Simulation summary

Q: What does transition-state theory on rev-vdW-DF2//r²SCAN+rVV10 (no better than guessing on published processes) give for the initial uptake of dichlorobis(cyclopentadienyl)hafnium after the inhibitor butanethiol (100 Pa; a layer with a one-molecule gap in each cell wherever it stays) on clean Cu(111) surface versus an a-SiO2 surface with 4.1 OH groups per nm² (precursor partial pressure 10 Pa) (remark: this method missed its lab check on sticking probabilities; first steps on ideal surfaces, not a film's selectivity; one patch of a glass that a learned potential made; the limits are for a further step that takes 1 s or no time; the reference surface relaxed to a lower form; the slab has a lower form; this approach missed its lab check on selectivity; uptake on Cu(111) is rough; uptake on SiO2 may be too low)?
A: The lower limit of log10 of the uptake-rate ratio Cu(111)/SiO2 at 150 °C is -27.5, the lower limit of log10 of the uptake-rate ratio Cu(111)/SiO2 at 250 °C is -24.2, the upper limit of log10 of the uptake rate on Cu(111) over that on SiO2 at 150 °C is -24.9 and the upper limit of log10 of the uptake rate on Cu(111) over that on SiO2 at 250 °C is -19.8.